Computed values

1. single interstitial Rh atom in a-Ru80P20, relaxed from the largest voids, site-averaged: RPBE on r2SCAN geometries (remark: not checked against measurements; a learned potential made the glass; some hops don't start from their lowest state; other atoms move most in some hops; some hops end in hardly any well) solution energy at the easiest hop's saddle (against bulk Rh) 1.42 eV
2. single interstitial Ir atom in a-Cu50Ta50, relaxed from the largest voids, site-averaged: PBEsol on r2SCAN geometries (remark: not checked against measurements; a learned potential made the glass; other atoms move most in some hops) solution energy at the easiest hop's saddle (against bulk Ir) 1.13 eV
3. single interstitial Hf atom in a-Ru50Ta50, relaxed from the largest voids, site-averaged: PBEsol on r2SCAN geometries (remark: not checked against measurements; a learned potential made the glass; some hops end in hardly any well) solution energy at the easiest hop's saddle (against bulk Hf) 1.94 eV
4. single interstitial Ni atom in a-Ni60Nb40, relaxed from the largest voids, site-averaged: PBEsol on r2SCAN geometries (remark: not checked against measurements; a learned potential made the glass; other atoms move most in some hops) solution energy at the easiest hop's saddle (against bulk Ni) 1.39 eV
5. single interstitial Rh atom in a-Ru72B28, relaxed from the largest voids, site-averaged: RPBE on r2SCAN geometries (remark: not checked against measurements; a learned potential made the glass; other atoms move most in some hops) solution energy at the easiest hop's saddle (against bulk Rh) 2.18 eV
6. single interstitial Ru atom in a-Ru50Ti50, relaxed from the largest voids, site-averaged: r²SCAN (remark: not checked against measurements; a learned potential made the glass; some hops don't start from their lowest state; the glass settled further at some sites; some hops end in hardly any well) solution energy at the easiest hop's saddle (against bulk Ru) 0.67 eV
7. an extra Mo atom in amorphous Ru70Ta30, relaxed from the largest voids, mean over sites: r²SCAN (remark: not checked against measurements; a learned potential made the glass; a lower path may be missing) solution energy at the easiest hop's saddle (against bulk Mo) 2.26 eV
8. an extra Sn atom in amorphous Cu50Ta50, relaxed from the largest voids, mean over sites: RPBE on r2SCAN geometries (remark: not checked against measurements; a learned potential made the glass; other atoms move most in some hops) solution energy at the easiest hop's saddle (against bulk Sn) 1.72 eV
9. single interstitial Rh atom in a-Ru70Ta30, relaxed from the largest voids, site-averaged: RPBE on r2SCAN geometries (remark: not checked against measurements; a learned potential made the glass; other atoms move most in some hops) solution energy at the easiest hop's saddle (against bulk Rh) 1.43 eV
10. single interstitial Ir atom in a-Cu50Zr50, relaxed from the largest voids, site-averaged: r²SCAN (remark: not checked against measurements; a learned potential made the glass; some hops end in hardly any well; other atoms move most in some hops) solution energy at the easiest hop's saddle (against bulk Ir) -0.78 eV
11. an extra Ag atom in amorphous Cu50Zr50, relaxed from the largest voids, mean over sites: r²SCAN (remark: not checked against measurements; a learned potential made the glass; other atoms move most in some hops) solution energy at the easiest hop's saddle (against bulk Ag) 1.54 eV
12. single interstitial W atom in a-Ru50Zr50, relaxed from the largest voids, site-averaged: PBEsol on r2SCAN geometries (remark: not checked against measurements; a learned potential made the glass; other atoms move most in some hops) solution energy at the easiest hop's saddle (against bulk W) 2.31 eV
13. an extra Rh atom in amorphous Ni55W45, relaxed from the largest voids, mean over sites: RPBE on r2SCAN geometries (remark: not checked against measurements; a learned potential made the glass; other atoms move most in some hops; some hops don't start from their lowest state) solution energy at the easiest hop's saddle (against bulk Rh) 1.71 eV
14. an extra Rh atom in amorphous Cu50Zr50, relaxed from the largest voids, mean over sites: PBEsol on r2SCAN geometries (remark: not checked against measurements; a learned potential made the glass; other atoms move most in some hops) solution energy at the easiest hop's saddle (against bulk Rh) -0.24 eV
15. single interstitial Ru atom in a-Pd80Si20, relaxed from the largest voids, site-averaged: r²SCAN (remark: not checked against measurements; a learned potential made the glass; other atoms move most in some hops; the electronic state varies in some hops) solution energy at the easiest hop's saddle (against bulk Ru) 2.60 eV
16. an extra W atom in amorphous Ru80P20, relaxed from the largest voids, mean over sites: RPBE on r2SCAN geometries (remark: not checked against measurements; a learned potential made the glass; some hops don't start from their lowest state) solution energy at the easiest hop's saddle (against bulk W) 1.87 eV
17. an extra Ta atom in amorphous Cu50Ta50, relaxed from the largest voids, mean over sites: r²SCAN (remark: not checked against measurements; a learned potential made the glass; other atoms move most in some hops) solution energy at the easiest hop's saddle (against bulk Ta) 2.26 eV
18. single interstitial Na atom in a-Cu50Ta50, relaxed from the largest voids, site-averaged: r²SCAN (remark: not checked against measurements; a learned potential made the glass; some hops end in hardly any well) solution energy at the easiest hop's saddle (against bulk Na) 3.58 eV
19. single interstitial Nb atom in a-Ru50Ta50, relaxed from the largest voids, site-averaged: RPBE on r2SCAN geometries (remark: not checked against measurements; a learned potential made the glass; other atoms move most in some hops) solution energy at the easiest hop's saddle (against bulk Nb) 2.01 eV